Relaxed structures from a DFT study of Cl on C's site at the Si core of the basal 30° Shockley partial in SiC (P63mc)

They can include metastable forms and reference structures, such as a clean host or a free molecule. Learned potentials proposed many of the starting structures, and made any amorphous part.

The defect in the perfect supercell (C447ClSi448, net moment 1 μB), relaxed in r2SCAN:
896
Lattice="18.6574 -20.1532 -1.5388 18.6574 20.1532 1.5388 0 0 12.3107" pbc="T T T"
C 17.758 -15.73 0.015
Si 15.965 -15.098 -0.004
Si 21.343 -15.079 0.017
C 15.989 -13.219 -0.001
C 21.329 -13.205 0.006
Si 14.208 -12.59 -0.002
Si 19.547 -12.588 -0.002
Si 24.881 -12.592 0.001
C 14.214 -10.697 -0.001
C 19.546 -10.695 -0.001
C 24.878 -10.698 0
Si 10.659 -10.077 0
Si 15.991 -10.073 0
Si 21.325 -10.072 0
Si 26.655 -10.076 0
C 10.661 -8.188 0
C 15.991 -8.185 0
C 21.323 -8.184 0
C 26.654 -8.188 0
Si 7.109 -7.561 0.001
Si 12.437 -7.555 0
Si 17.768 -7.553 0
Si 23.1 -7.554 0
Si 28.43 -7.558 0.001
C 7.11 -5.666 0.001
C 12.438 -5.661 0.001
C 17.769 -5.66 0
C 23.1 -5.661 0
C 28.43 -5.664 0.001
Si 5.334 -5.045 0.001
Si 10.662 -5.039 0.001
Si 15.992 -5.037 0
Si 21.323 -5.037 0
Si 26.653 -5.038 0
Si 31.981 -5.045 0.001
C 5.334 -3.156 0.002
C 10.663 -3.151 0.001
C 26.652 -3.15 0
C 31.98 -3.157 0.002
C 15.992 -3.149 0
C 21.322 -3.149 0
Si 3.56 -2.529 0.003
Si 8.886 -2.52 0.001
Si 14.216 -2.519 0.001
Si 19.546 -2.518 0
Si 24.876 -2.519 0
Si 30.203 -2.52 0
C 35.516 -0.671 0.008
C 3.56 -0.632 0.005
C 8.887 -0.625 0.002
C 14.216 -0.625 0.001
C 19.545 -0.624 0
C 24.875 -0.625 0
C 30.205 -0.625 0.001
Si 5.349 -0.006 0.003
Si 10.664 -0.001 0.001
Si 15.993 -0.001 0.001
Si 21.322 -0.001 0
Si 26.651 -0.001 -0.001
Si 17.616 -17.545 0.265
C 15.093 -15.736 1.539
C 20.437 -15.734 1.538
C 13.323 -13.223 1.538
C 18.659 -13.217 1.538
C 23.994 -13.218 1.543
Si 16.878 -12.59 1.541
Si 22.219 -12.583 1.545
C 11.548 -10.7 1.539
C 16.88 -10.697 1.538
C 22.215 -10.692 1.54
Si 13.325 -10.075 1.539
Si 18.658 -10.071 1.538
Si 23.992 -10.072 1.54
C 7.996 -8.19 1.54
C 13.326 -8.187 1.539
C 18.657 -8.184 1.538
C 23.989 -8.185 1.539
C 29.318 -8.19 1.54
Si 9.773 -7.558 1.539
Si 15.103 -7.555 1.539
Si 20.434 -7.553 1.539
Si 25.766 -7.556 1.539
C 9.774 -5.664 1.54
C 15.103 -5.661 1.539
C 20.434 -5.66 1.539
C 25.765 -5.662 1.539
C 31.094 -5.667 1.541
Si 7.998 -5.041 1.54
Si 13.327 -5.038 1.539
Si 18.657 -5.036 1.539
Si 23.988 -5.037 1.539
Si 29.317 -5.04 1.54
C 7.999 -3.153 1.541
C 29.316 -3.152 1.539
C 13.328 -3.15 1.54
C 18.657 -3.149 1.539
C 23.987 -3.15 1.539
Si 6.223 -2.523 1.543
Si 11.551 -2.519 1.54
Si 16.881 -2.518 1.539
Si 22.211 -2.518 1.539
Si 27.539 -2.519 1.539
Si 32.863 -2.526 1.541
C 6.225 -0.631 1.545
C 11.552 -0.625 1.54
C 16.881 -0.624 1.539
C 22.21 -0.624 1.539
C 27.538 -0.625 1.539
C 32.868 -0.629 1.54
Si 8.001 -0.001 1.542
Si 13.329 -0.001 1.54
Si 18.657 -0.001 1.539
Si 23.986 -0.001 1.538
Si 29.314 -0.001 1.538
C 8.011 1.888 1.546
C 13.33 1.887 1.54
C 18.657 1.887 1.539
C 23.985 1.887 1.538
C 29.309 1.887 1.539
Si 4.47 2.529 1.528
Si 9.782 2.519 1.542
Si 15.106 2.518 1.539
Si 20.434 2.518 1.539
Si 25.761 2.518 1.537
Si 31.081 2.52 1.535
C 9.779 4.413 1.54
C 15.105 4.412 1.54
C 20.434 4.412 1.539
C 25.761 4.413 1.538
C 31.089 4.416 1.537
Si 8.002 5.037 1.54
Si 13.329 5.035 1.54
Si 18.658 5.035 1.539
Si 23.986 5.036 1.539
Si 29.312 5.038 1.537
C 7.999 6.927 1.54
C 13.328 6.924 1.54
C 18.657 6.923 1.539
C 23.986 6.924 1.539
C 29.315 6.927 1.538
Si 11.551 7.555 1.54
Si 16.881 7.553 1.54
Si 22.21 7.553 1.539
Si 27.539 7.557 1.539
C 11.55 9.45 1.54
C 16.88 9.447 1.54
C 22.211 9.448 1.54
C 27.54 9.452 1.539
Si 13.326 10.072 1.54
Si 18.657 10.069 1.54
Si 23.988 10.071 1.54
C 13.326 11.96 1.54
C 18.657 11.957 1.54
C 23.989 11.96 1.54
Si 15.102 12.587 1.54
Si 20.436 12.585 1.54
C 15.101 14.482 1.541
C 20.436 14.48 1.541
Si 18.657 15.09 1.542
C 18.657 16.989 1.544
Si 16.853 17.58 1.542
Si 18.655 19.789 1.549
C 18.657 -18.274 1.573
Si 20.443 -17.631 1.554
Si 18.667 -15.096 1.556
C 0.899 -0.668 1.567
Si 2.682 -0.017 1.55
Si 34.639 -0.017 1.552
C 2.692 1.854 1.599
C 34.617 1.881 1.558
C 4.456 4.427 1.551
Si 17.759 -17.632 3.125
C 17.766 -15.735 3.077
Si 15.984 -15.113 3.082
Si 21.329 -15.112 3.084
C 15.99 -13.224 3.077
C 21.326 -13.221 3.077
Si 14.212 -12.593 3.078
Si 19.551 -12.583 3.078
Si 24.882 -12.591 3.08
C 14.214 -10.698 3.077
C 19.549 -10.691 3.075
C 24.879 -10.697 3.079
Si 10.66 -10.077 3.078
Si 15.991 -10.073 3.077
Si 21.325 -10.069 3.078
Si 26.656 -10.076 3.078
C 10.661 -8.188 3.078
C 15.991 -8.185 3.077
C 21.323 -8.182 3.078
C 26.654 -8.187 3.078
Si 7.109 -7.56 3.079
Si 12.438 -7.556 3.078
Si 17.768 -7.553 3.077
Si 23.101 -7.553 3.078
Si 28.43 -7.558 3.078
C 7.11 -5.666 3.079
C 12.438 -5.662 3.078
C 17.769 -5.66 3.077
C 23.1 -5.66 3.078
C 28.429 -5.664 3.078
Si 5.334 -5.045 3.08
Si 10.662 -5.039 3.078
Si 15.992 -5.037 3.078
Si 21.323 -5.037 3.078
Si 26.653 -5.038 3.078
Si 31.981 -5.044 3.08
C 5.335 -3.158 3.081
C 10.663 -3.151 3.079
C 26.652 -3.151 3.078
C 31.98 -3.154 3.08
C 15.992 -3.149 3.078
C 21.322 -3.149 3.077
Si 3.563 -2.528 3.087
Si 8.887 -2.52 3.08
Si 14.216 -2.519 3.078
Si 19.546 -2.518 3.078
Si 24.875 -2.519 3.078
Si 30.202 -2.521 3.079
C 3.561 -0.635 3.086
C 8.889 -0.626 3.08
C 14.217 -0.625 3.078
C 19.545 -0.624 3.078
C 24.873 -0.625 3.077
C 30.202 -0.627 3.078
C 35.534 -0.634 3.083
Si 5.339 0.002 3.082
Si 10.665 -0.001 3.079
Si 15.993 -0.001 3.078
Si 21.322 -0.001 3.078
Si 26.649 -0.001 3.077
Si 31.975 -0.003 3.081
C 5.35 1.89 3.084
C 10.669 1.887 3.08
C 15.994 1.887 3.078
C 21.321 1.887 3.078
C 26.645 1.887 3.076
C 31.962 1.886 3.08
Si 7.12 2.519 3.084
Si 12.444 2.518 3.079
Si 17.77 2.517 3.078
Si 23.097 2.518 3.077
Si 28.42 2.518 3.076
Si 33.724 2.522 3.101
C 7.117 4.415 3.081
C 12.442 4.413 3.079
C 17.77 4.412 3.078
C 23.098 4.412 3.077
C 28.424 4.414 3.076
Si 5.344 5.046 3.086
Si 10.666 5.037 3.079
Si 15.993 5.035 3.078
Si 21.322 5.035 3.078
Si 26.649 5.037 3.077
Si 31.971 5.041 3.078
C 10.664 6.925 3.079
C 15.992 6.923 3.078
C 21.322 6.923 3.078
C 26.651 6.926 3.077
Si 8.887 7.557 3.079
Si 14.216 7.554 3.079
Si 19.546 7.553 3.078
Si 24.875 7.555 3.078
Si 30.203 7.559 3.077
C 14.215 9.448 3.079
C 19.546 9.447 3.079
C 24.876 9.45 3.078
C 8.886 9.452 3.078
Si 10.662 10.074 3.078
Si 15.992 10.069 3.079
Si 21.323 10.069 3.079
Si 26.652 10.074 3.078
C 15.991 11.958 3.079
C 21.324 11.958 3.079
Si 12.437 12.592 3.079
Si 17.768 12.584 3.08
Si 23.102 12.588 3.079
C 17.767 14.479 3.082
C 23.104 14.482 3.079
Si 15.986 15.096 3.083
Si 21.329 15.097 3.081
C 15.983 16.984 3.087
C 21.333 16.985 3.084
Si 19.559 17.58 3.106
Si 18.653 -20.146 4.627
C 18.648 -18.26 4.634
Si 20.426 -17.633 4.627
C 15.095 -15.745 4.612
C 20.435 -15.734 4.617
Si 18.661 -15.1 4.612
C 13.323 -13.225 4.615
C 18.662 -13.21 4.61
C 23.992 -13.224 4.617
Si 16.88 -12.588 4.615
Si 22.216 -12.591 4.617
C 11.548 -10.7 4.616
C 16.881 -10.694 4.615
C 22.213 -10.696 4.616
Si 13.325 -10.074 4.616
Si 18.658 -10.07 4.614
Si 23.991 -10.073 4.617
C 7.996 -8.19 4.617
C 13.326 -8.186 4.616
C 18.657 -8.183 4.615
C 23.989 -8.185 4.617
C 29.318 -8.19 4.617
Si 9.773 -7.557 4.617
Si 15.103 -7.554 4.616
Si 20.434 -7.552 4.616
Si 25.766 -7.556 4.617
C 9.774 -5.663 4.617
C 15.104 -5.661 4.616
C 20.434 -5.659 4.616
C 25.765 -5.662 4.617
C 31.093 -5.667 4.618
Si 7.998 -5.04 4.618
Si 13.327 -5.038 4.617
Si 18.657 -5.036 4.616
Si 23.988 -5.037 4.617
Si 29.317 -5.04 4.617
C 7.999 -3.152 4.618
C 29.316 -3.152 4.617
C 13.328 -3.15 4.617
C 18.657 -3.149 4.617
C 23.987 -3.149 4.617
Si 6.223 -2.521 4.62
Si 11.552 -2.519 4.617
Si 16.881 -2.518 4.617
Si 22.21 -2.518 4.617
Si 27.539 -2.52 4.617
Si 32.868 -2.523 4.62
C 0.889 -0.63 4.624
C 6.224 -0.627 4.62
C 11.553 -0.625 4.618
C 16.881 -0.624 4.617
C 22.209 -0.624 4.617
C 27.537 -0.626 4.616
C 32.868 -0.627 4.618
Si 2.668 0.001 4.621
Si 8.001 -0.001 4.619
Si 13.329 -0.001 4.617
Si 18.657 -0.001 4.617
Si 23.986 -0.001 4.616
Si 29.312 -0.001 4.617
Si 34.643 -0.003 4.628
C 2.667 1.89 4.626
C 8.008 1.887 4.621
C 13.332 1.887 4.617
C 18.658 1.887 4.617
C 23.984 1.887 4.616
C 29.303 1.887 4.614
C 34.639 1.888 4.611
Si 4.45 2.519 4.618
Si 9.781 2.518 4.619
Si 15.107 2.518 4.617
Si 20.434 2.517 4.617
Si 25.759 2.518 4.616
Si 31.074 2.52 4.619
C 4.447 4.417 4.618
C 9.779 4.413 4.618
C 15.106 4.412 4.617
C 20.434 4.412 4.617
C 25.761 4.413 4.615
C 31.086 4.415 4.614
Si 8.003 5.038 4.619
Si 13.329 5.035 4.617
Si 18.658 5.035 4.617
Si 23.985 5.036 4.616
Si 29.311 5.038 4.616
C 8 6.928 4.618
C 13.328 6.924 4.617
C 18.657 6.923 4.617
C 23.986 6.924 4.617
C 29.315 6.927 4.616
Si 11.552 7.556 4.617
Si 16.881 7.553 4.617
Si 22.21 7.553 4.617
Si 27.539 7.557 4.616
C 16.88 9.447 4.618
C 22.211 9.448 4.617
C 11.55 9.45 4.617
C 27.54 9.452 4.617
Si 13.326 10.072 4.617
Si 18.657 10.069 4.618
Si 23.988 10.072 4.617
C 13.325 11.96 4.618
C 18.657 11.957 4.619
C 23.989 11.96 4.618
Si 15.102 12.587 4.619
Si 20.435 12.586 4.619
C 15.1 14.481 4.621
C 20.435 14.481 4.62
Si 18.655 15.095 4.624
C 18.654 16.984 4.629
Si 16.876 17.62 4.624
Si 18.651 20.136 4.637
C 17.771 -15.714 6.137
Si 19.551 -12.58 6.148
C 31.959 1.889 6.147
Si 33.736 2.504 6.145
Si 17.708 -17.612 6.205
Si 15.987 -15.109 6.153
Si 21.326 -15.114 6.155
C 15.988 -13.217 6.151
C 21.325 -13.221 6.154
Si 14.21 -12.59 6.154
Si 24.881 -12.591 6.154
C 14.213 -10.695 6.154
C 19.549 -10.689 6.152
C 24.879 -10.697 6.154
Si 10.659 -10.075 6.155
Si 15.99 -10.071 6.153
Si 21.325 -10.069 6.153
Si 26.655 -10.076 6.155
C 10.66 -8.187 6.155
C 15.991 -8.184 6.154
C 21.324 -8.182 6.155
C 26.654 -8.188 6.156
Si 7.108 -7.56 6.156
Si 12.437 -7.555 6.155
Si 17.768 -7.553 6.155
Si 23.101 -7.553 6.155
Si 28.43 -7.558 6.156
C 7.108 -5.665 6.156
C 12.439 -5.661 6.155
C 17.769 -5.66 6.155
C 23.1 -5.66 6.155
C 28.429 -5.664 6.156
Si 5.332 -5.042 6.157
Si 10.662 -5.039 6.156
Si 15.992 -5.037 6.155
Si 21.323 -5.036 6.155
Si 26.653 -5.038 6.156
Si 31.981 -5.043 6.156
C 5.333 -3.154 6.157
C 10.663 -3.151 6.156
C 26.651 -3.151 6.156
C 31.98 -3.156 6.156
C 15.993 -3.149 6.156
C 21.322 -3.149 6.155
Si 3.557 -2.521 6.158
Si 8.887 -2.52 6.157
Si 14.216 -2.519 6.156
Si 19.546 -2.518 6.155
Si 24.875 -2.519 6.155
Si 30.203 -2.52 6.156
C 3.556 -0.626 6.159
C 8.889 -0.626 6.157
C 14.217 -0.625 6.156
C 19.545 -0.624 6.156
C 24.873 -0.625 6.155
C 30.201 -0.626 6.155
C 35.541 -0.638 6.154
Si 5.335 0 6.158
Si 10.665 -0.001 6.157
Si 15.993 -0.001 6.156
Si 21.322 -0.001 6.155
Si 26.65 -0.001 6.155
Si 31.977 0.001 6.159
C 5.338 1.888 6.156
C 10.67 1.887 6.156
C 15.994 1.887 6.156
C 21.321 1.887 6.155
C 26.645 1.887 6.154
Si 7.115 2.518 6.156
Si 12.444 2.518 6.156
Si 17.77 2.517 6.156
Si 23.097 2.518 6.155
Si 28.421 2.518 6.155
C 7.113 4.414 6.156
C 12.443 4.412 6.156
C 17.77 4.412 6.156
C 23.098 4.412 6.155
C 28.423 4.414 6.153
Si 5.336 5.039 6.157
Si 10.666 5.037 6.156
Si 15.993 5.035 6.156
Si 21.322 5.035 6.155
Si 26.649 5.037 6.154
Si 31.978 5.037 6.154
C 10.664 6.926 6.156
C 15.993 6.923 6.156
C 21.322 6.923 6.156
C 26.65 6.926 6.155
Si 8.888 7.558 6.156
Si 14.216 7.554 6.156
Si 19.546 7.553 6.156
Si 24.875 7.555 6.155
Si 30.204 7.558 6.155
C 14.215 9.448 6.156
C 19.546 9.447 6.156
C 24.875 9.45 6.156
C 8.886 9.453 6.156
Si 10.662 10.075 6.156
Si 15.992 10.069 6.157
Si 21.323 10.07 6.156
Si 26.652 10.075 6.156
C 15.991 11.957 6.157
C 21.323 11.958 6.157
Si 12.437 12.592 6.157
Si 17.767 12.585 6.158
Si 23.1 12.59 6.157
C 17.766 14.478 6.16
C 23.1 14.485 6.157
Si 15.989 15.105 6.159
Si 21.324 15.107 6.159
C 15.989 16.994 6.158
C 21.324 16.996 6.16
Si 19.548 17.626 6.165
C 34.61 1.85 7.64
C 18.713 -18.316 7.663
Si 20.44 -17.643 7.69
C 15.079 -15.716 7.687
C 20.433 -15.736 7.698
Si 18.66 -15.078 7.672
C 13.316 -13.213 7.692
C 18.662 -13.2 7.687
C 23.993 -13.219 7.691
Si 16.877 -12.584 7.688
Si 22.217 -12.584 7.688
C 11.545 -10.696 7.694
C 16.879 -10.692 7.692
C 22.213 -10.692 7.692
Si 13.323 -10.072 7.693
Si 18.658 -10.071 7.693
Si 23.991 -10.072 7.693
C 7.996 -8.19 7.694
C 13.325 -8.184 7.693
C 18.658 -8.183 7.694
C 23.989 -8.185 7.694
C 29.318 -8.19 7.695
Si 9.773 -7.557 7.694
Si 15.103 -7.554 7.694
Si 20.435 -7.553 7.694
Si 25.766 -7.556 7.695
C 9.774 -5.663 7.695
C 15.104 -5.66 7.694
C 20.434 -5.66 7.694
C 25.765 -5.662 7.695
C 31.093 -5.668 7.694
Si 7.998 -5.04 7.695
Si 13.327 -5.038 7.694
Si 18.657 -5.037 7.694
Si 23.988 -5.037 7.694
Si 29.317 -5.04 7.695
C 7.998 -3.152 7.695
C 29.316 -3.152 7.695
C 13.328 -3.15 7.695
C 18.657 -3.149 7.694
C 23.987 -3.149 7.694
Si 6.223 -2.521 7.695
Si 11.551 -2.519 7.695
Si 16.881 -2.518 7.695
Si 22.211 -2.518 7.694
Si 27.54 -2.519 7.694
Si 32.866 -2.524 7.696
C 0.892 -0.64 7.694
C 6.223 -0.627 7.696
C 11.553 -0.625 7.695
C 16.881 -0.625 7.695
C 22.21 -0.624 7.694
C 27.538 -0.625 7.694
C 32.862 -0.636 7.695
Si 2.665 0.002 7.699
Si 8 -0.001 7.695
Si 13.329 -0.001 7.695
Si 18.657 -0.001 7.695
Si 23.986 -0.001 7.694
Si 29.314 0.001 7.695
Si 34.634 -0.008 7.679
C 2.676 1.891 7.692
C 8.007 1.887 7.693
C 13.331 1.887 7.695
C 18.658 1.887 7.695
C 23.985 1.887 7.694
C 29.308 1.888 7.691
Si 4.451 2.519 7.696
Si 9.78 2.518 7.694
Si 15.107 2.518 7.695
Si 20.434 2.517 7.694
Si 25.761 2.518 7.694
Si 31.087 2.519 7.695
C 4.447 4.417 7.694
C 9.779 4.413 7.694
C 15.106 4.412 7.695
C 20.434 4.412 7.694
C 25.762 4.413 7.694
C 31.085 4.417 7.689
Si 8.002 5.038 7.694
Si 13.329 5.035 7.695
Si 18.658 5.035 7.695
Si 23.986 5.035 7.694
Si 29.312 5.038 7.691
C 8 6.928 7.694
C 13.328 6.924 7.695
C 18.657 6.923 7.695
C 23.986 6.924 7.694
C 29.314 6.928 7.693
Si 11.552 7.556 7.695
Si 16.881 7.553 7.695
Si 22.21 7.554 7.695
Si 27.539 7.557 7.693
C 16.881 9.447 7.695
C 22.211 9.448 7.695
C 11.55 9.45 7.695
C 27.54 9.452 7.694
Si 13.327 10.072 7.695
Si 18.657 10.069 7.695
Si 23.988 10.072 7.695
C 13.326 11.96 7.695
C 18.658 11.957 7.696
C 23.989 11.961 7.695
Si 15.102 12.589 7.696
Si 20.435 12.588 7.696
C 15.101 14.484 7.696
C 20.434 14.482 7.696
Si 18.657 15.103 7.696
C 18.657 16.989 7.696
Si 16.881 17.626 7.696
Si 17.413 -17.417 8.625
C 17.753 -15.695 9.213
Si 15.967 -15.077 9.221
Si 21.341 -15.083 9.214
C 15.982 -13.201 9.232
C 21.328 -13.206 9.228
Si 14.204 -12.582 9.23
Si 19.547 -12.586 9.231
Si 24.88 -12.592 9.232
C 14.211 -10.691 9.232
C 19.546 -10.694 9.234
C 24.878 -10.698 9.233
Si 10.659 -10.075 9.233
Si 15.99 -10.072 9.232
Si 21.324 -10.071 9.232
Si 26.655 -10.076 9.233
C 10.661 -8.187 9.234
C 15.992 -8.184 9.233
C 21.323 -8.184 9.233
C 26.654 -8.188 9.233
Si 7.109 -7.56 9.233
Si 12.437 -7.555 9.233
Si 17.768 -7.553 9.233
Si 23.1 -7.554 9.233
Si 28.43 -7.558 9.234
C 7.11 -5.666 9.234
C 12.438 -5.661 9.233
C 17.769 -5.66 9.233
C 23.1 -5.661 9.233
C 28.43 -5.664 9.234
Si 5.334 -5.045 9.233
Si 10.662 -5.039 9.234
Si 15.992 -5.037 9.233
Si 21.323 -5.037 9.233
Si 26.653 -5.038 9.233
Si 31.98 -5.046 9.233
C 5.335 -3.157 9.234
C 10.663 -3.151 9.234
C 26.652 -3.15 9.233
C 31.979 -3.161 9.233
C 15.993 -3.149 9.233
C 21.322 -3.149 9.233
Si 3.561 -2.527 9.23
Si 8.887 -2.52 9.234
Si 14.216 -2.519 9.234
Si 19.546 -2.518 9.233
Si 24.876 -2.519 9.233
Si 30.204 -2.519 9.233
C 3.559 -0.634 9.233
C 8.888 -0.626 9.234
C 14.217 -0.625 9.234
C 19.546 -0.624 9.233
C 24.874 -0.625 9.233
C 30.204 -0.625 9.233
C 35.535 -0.631 9.233
Si 5.338 0.002 9.235
Si 10.665 -0.001 9.234
Si 15.993 -0.001 9.234
Si 21.322 -0.001 9.233
Si 26.651 -0.001 9.233
Si 31.981 0.01 9.229
C 5.351 1.89 9.23
C 10.669 1.887 9.233
C 15.994 1.887 9.234
C 21.321 1.887 9.233
C 26.649 1.888 9.233
C 31.981 1.896 9.221
Si 7.12 2.519 9.23
Si 12.443 2.518 9.233
Si 17.77 2.517 9.233
Si 23.098 2.518 9.233
Si 28.426 2.517 9.232
Si 33.808 2.539 9.204
C 7.117 4.415 9.232
C 12.442 4.412 9.234
C 17.77 4.412 9.233
C 23.098 4.412 9.233
C 28.426 4.413 9.232
Si 5.342 5.045 9.226
Si 10.665 5.037 9.233
Si 15.993 5.035 9.234
Si 21.322 5.035 9.233
Si 26.651 5.036 9.232
Si 31.968 5.049 9.227
C 10.664 6.925 9.234
C 15.993 6.923 9.234
C 21.322 6.923 9.233
C 26.651 6.926 9.233
Si 8.887 7.557 9.233
Si 14.216 7.554 9.234
Si 19.546 7.553 9.234
Si 24.875 7.555 9.233
Si 30.2 7.563 9.232
C 14.215 9.448 9.234
C 19.546 9.447 9.234
C 24.876 9.45 9.233
C 8.885 9.452 9.233
Si 10.662 10.074 9.234
Si 15.992 10.07 9.234
Si 21.323 10.07 9.234
Si 26.652 10.075 9.233
C 15.991 11.957 9.234
C 21.323 11.958 9.234
Si 12.437 12.592 9.233
Si 17.768 12.586 9.234
Si 23.101 12.59 9.234
C 17.766 14.48 9.233
C 23.101 14.485 9.234
Si 15.99 15.107 9.234
Si 21.325 15.106 9.234
C 15.989 16.995 9.234
C 21.325 16.994 9.234
Si 19.549 17.624 9.229
C 2.7 1.854 10.728
Cl 18.654 -18.3 10.775
Si 21.027 -17.447 10.777
C 15.1 -15.736 10.768
C 20.459 -15.698 10.775
Si 18.656 -15.132 10.76
C 13.323 -13.223 10.771
C 18.657 -13.234 10.772
C 23.993 -13.222 10.772
Si 16.88 -12.588 10.77
Si 22.219 -12.585 10.771
C 11.548 -10.699 10.772
C 16.881 -10.696 10.772
C 22.214 -10.694 10.772
Si 13.323 -10.072 10.771
Si 18.657 -10.07 10.772
Si 23.991 -10.073 10.772
C 7.996 -8.19 10.772
C 13.325 -8.185 10.772
C 18.657 -8.183 10.772
C 23.989 -8.185 10.772
C 29.318 -8.191 10.773
Si 9.773 -7.558 10.772
Si 15.103 -7.554 10.772
Si 20.434 -7.553 10.772
Si 25.766 -7.556 10.772
C 9.774 -5.663 10.773
C 15.104 -5.661 10.772
C 20.434 -5.66 10.772
C 25.765 -5.662 10.772
C 31.094 -5.668 10.773
Si 7.998 -5.041 10.773
Si 13.327 -5.038 10.772
Si 18.657 -5.037 10.772
Si 23.988 -5.037 10.772
Si 29.317 -5.04 10.773
C 7.998 -3.153 10.773
C 29.317 -3.152 10.772
C 13.328 -3.15 10.773
C 18.657 -3.149 10.772
C 23.987 -3.15 10.772
Si 6.223 -2.523 10.771
Si 11.551 -2.519 10.773
Si 16.881 -2.519 10.772
Si 22.211 -2.518 10.772
Si 27.54 -2.519 10.772
Si 32.861 -2.527 10.769
C 0.898 -0.668 10.767
C 6.224 -0.631 10.771
C 11.552 -0.625 10.773
C 16.881 -0.625 10.772
C 22.21 -0.624 10.772
C 27.54 -0.625 10.772
C 32.863 -0.638 10.77
Si 2.679 -0.015 10.771
Si 8.001 -0.001 10.773
Si 13.329 -0.001 10.773
Si 18.657 -0.001 10.772
Si 23.986 -0.001 10.772
Si 29.317 0.001 10.77
Si 34.633 -0.012 10.769
C 34.583 1.84 10.801
C 8.01 1.888 10.769
C 13.33 1.887 10.773
C 18.657 1.887 10.772
C 23.985 1.887 10.772
C 29.316 1.889 10.771
Si 4.473 2.527 10.788
Si 9.782 2.518 10.771
Si 15.106 2.518 10.772
Si 20.434 2.518 10.772
Si 25.762 2.518 10.771
Si 31.097 2.519 10.759
C 4.456 4.425 10.764
C 9.779 4.413 10.772
C 15.105 4.412 10.772
C 20.434 4.412 10.772
C 25.762 4.413 10.771
C 31.089 4.417 10.769
Si 8.001 5.037 10.773
Si 13.329 5.035 10.773
Si 18.658 5.035 10.772
Si 23.986 5.035 10.772
Si 29.314 5.037 10.77
C 7.999 6.927 10.772
C 13.328 6.924 10.773
C 18.657 6.923 10.773
C 23.987 6.924 10.772
C 29.314 6.928 10.771
Si 11.551 7.555 10.773
Si 16.881 7.553 10.773
Si 22.21 7.553 10.772
Si 27.539 7.557 10.772
C 11.55 9.45 10.773
C 16.88 9.447 10.773
C 22.211 9.448 10.773
C 27.54 9.452 10.772
Si 13.326 10.072 10.773
Si 18.657 10.069 10.773
Si 23.988 10.072 10.772
C 13.325 11.96 10.773
C 18.657 11.957 10.773
C 23.989 11.96 10.772
Si 15.102 12.587 10.772
Si 20.435 12.587 10.772
C 15.1 14.48 10.771
C 20.435 14.481 10.773
Si 18.656 15.097 10.769
C 18.655 16.985 10.767
Si 16.877 17.627 10.771
Si 18.66 20.14 10.764
Si 31.982 0.002 12.306
C 5.372 1.87 12.314
C 10.668 1.887 12.312
C 15.994 1.887 12.311
C 21.321 1.887 12.311
C 26.649 1.888 12.31
C 31.971 1.891 12.314
Si 7.13 2.512 12.313
Si 12.443 2.518 12.312
Si 17.77 2.517 12.311
Si 23.098 2.518 12.31
Si 28.427 2.518 12.307
Si 33.745 2.517 12.306
C 7.116 4.411 12.312
C 12.442 4.412 12.311
C 17.77 4.412 12.311
C 23.098 4.412 12.31
C 28.425 4.414 12.31
Si 5.339 5.041 12.311
Si 10.665 5.036 12.312
Si 15.993 5.035 12.311
Si 21.322 5.035 12.311
Si 26.65 5.036 12.31
Si 31.975 5.039 12.306
C 10.663 6.925 12.311
C 15.992 6.923 12.311
C 21.322 6.923 12.311
C 26.651 6.925 12.311
Si 8.887 7.557 12.311
Si 14.216 7.554 12.312
Si 19.546 7.553 12.311
Si 24.875 7.555 12.311
Si 30.202 7.559 12.31
C 14.215 9.448 12.312
C 19.546 9.447 12.312
C 24.876 9.449 12.311
C 8.885 9.452 12.311
Si 10.662 10.074 12.311
Si 15.992 10.07 12.312
Si 21.323 10.07 12.311
Si 26.652 10.074 12.311
C 15.991 11.958 12.312
C 21.324 11.958 12.312
Si 12.437 12.591 12.312
Si 17.768 12.585 12.312
Si 23.102 12.588 12.312
C 17.768 14.48 12.312
C 23.104 14.482 12.312
Si 15.987 15.098 12.309
Si 21.329 15.098 12.311
C 15.984 16.985 12.306
C 21.332 16.986 12.311
Si 19.558 17.582 12.294
